beta-Si3N4 (P63/m), P on Si's site next to P on Si's site, charge +1, spin 1/2, about C1 symmetry, nucleus: N with 2 P at 1.58 to 2.08 Å and 1 Si at 1.73 Å, 2.08 Å from the atom with the most spin; PBEsol on HSE06 geometries (remark: this charge is never the stable one); isotropic ¹⁴N hyperfine coupling a: 118 MHz; axial ¹⁴N hyperfine coupling b (A∥ = a + 2b): 7.54 MHz; quadrupole coupling eQVzz/h of ¹⁴N: -2.63 MHz; net spin on the atom (in its Voronoi cell): 0.197 electrons